| crystal | case | method | remark | shortest intracluster Sb–Sb distance [Å] | distance to the nearest surface H atom [Å] | sum of the Bader charges of the cluster atoms [e] | cluster net spin magnetic moment from Hirshfeld analysis [μB] | cluster–substrate binding energy excluding the relaxation of the detached cluster (positive = bound) [eV] |
|---|---|---|---|---|---|---|---|---|
| 4-atom Sb cluster adsorbed on H-passivated Si(100)-2×1, one H bonded to every dimer atom | most stable of the structures adsorbed flat | r2SCAN+rVV10 | the flat form isn't level | 2.77 | 2.96 | 0.08 | 0.0 | 0.50 |